{"formula": "LaMg2Mn9", "sg": "#194", "xc": "PBE", "largest local magnetic moment (spin contribution) [μB]": 2.710}
{"formula": "Au4EuSi2", "sg": "#131", "xc": "PBE+U", "largest local magnetic moment (spin contribution) [μB]": 6.710}
{"formula": "Ga2Ni7Ti4", "sg": "#55", "xc": "PBE", "largest local magnetic moment (spin contribution) [μB]": 0.000}
{"formula": "O3PbV", "sg": "#99", "case": "biaxially strained by +2.25% in the (001) plane", "xc": "PW91", "largest local magnetic moment (spin contribution) [μB]": 0.899}